Simulation summary

DFT (LDA) run on fcc iridium [Fm-3m, No. 225] finished: DOS within ~0.2 eV of EF = 0.917 states/eV per atom, Fermi velocity averaged over the Fermi surface = 7.899 10⁵ m/s